DFT results

When the point defect Rh_Ga in hexagonal gallium nitride (charge +1, spin 1/2, about C1 symmetry, nucleus: Ga with 4 N at 1.93 to 1.99 Å, 3.24 Å from the atom with the most spin) is calculated with DFT-HSE06 (remark: the isotropic part lacks core polarization), the principal value of A(⁶⁹Ga) closest to zero is 26.0 MHz, the gallium-69 hyperfine parameter along the principal axis of second-strongest coupling is 27.0 MHz and the largest-magnitude principal value of the ⁶⁹Ga hyperfine tensor is 32.3 MHz.